Computed values

Zr2HfN [Immm, orthorhombic]
functional: r²SCAN
unscreened plasma energy of free electrons: 3.71 eV
least unscreened plasma energy over polarisations: 2.74 eV
lowest plasmon: 15.86 eV
plasmonic quality −ε1/ε2 at 633 nm: 0.03
sunlight absorbed by an opaque piece: 45 %
daylight through a 10 nm film: 25 %

RhCa2SrBa [P4/mmm, tetragonal]
functional: r²SCAN
unscreened plasma energy of free electrons: 2.77 eV
lowest plasmon: 5.23 eV
plasmonic quality −ε1/ε2 at 633 nm: 0.25
sunlight absorbed by an opaque piece: 44 %
daylight through a 10 nm film: 40 %
width of hyperbolic range: 0.00 eV

Al3GaAg2 [P21/m, monoclinic]
functional: r²SCAN
unscreened plasma energy of free electrons: 5.65 eV
least unscreened plasma energy over polarisations: 4.54 eV
lowest plasmon: 12.88 eV
plasmonic quality −ε1/ε2 at 633 nm: 0.42
sunlight absorbed by an opaque piece: 27 %
daylight through a 10 nm film: 11 %

NiTbB4 [I4/mmm, tetragonal]
functional: r²SCAN
unscreened plasma energy of free electrons: 2.80 eV
lowest plasmon: 19.54 eV
sunlight absorbed by an opaque piece: 49 %
daylight through a 10 nm film: 31 %
width of hyperbolic range: 0.00 eV
mean interband ε2 from 800 to 2500 nm: 29

Al4Ga3AuLa2 [P-4m2, tetragonal]
functional: r²SCAN
unscreened plasma energy of free electrons: 2.85 eV
least unscreened plasma energy over polarisations: 1.61 eV
lowest plasmon: 13.35 eV
plasmonic quality −ε1/ε2 at 633 nm: 0.06
sunlight absorbed by an opaque piece: 38 %
daylight through a 10 nm film: 17 %

InAuMg [P-62m, hexagonal]
functional: r²SCAN
unscreened plasma energy of free electrons: 5.91 eV
least unscreened plasma energy over polarisations: 5.76 eV
lowest plasmon: 11.00 eV
plasmonic quality −ε1/ε2 at 633 nm: 0.51
sunlight absorbed by an opaque piece: 26 %
daylight through a 10 nm film: 19 %

Ga8Au3Sr3 [C2/m, monoclinic]
functional: r²SCAN
unscreened plasma energy of free electrons: 3.69 eV
least unscreened plasma energy over polarisations: 3.13 eV
lowest plasmon: 12.77 eV
plasmonic quality −ε1/ε2 at 633 nm: 0.52
sunlight absorbed by an opaque piece: 33 %
daylight through a 10 nm film: 22 %

RuCaB4 [Pbam, orthorhombic]
functional: r²SCAN
unscreened plasma energy of free electrons: 2.86 eV
least unscreened plasma energy over polarisations: 1.73 eV
lowest plasmon: 19.27 eV
sunlight absorbed by an opaque piece: 54 %
daylight through a 10 nm film: 31 %
width of hyperbolic range: 0.10 eV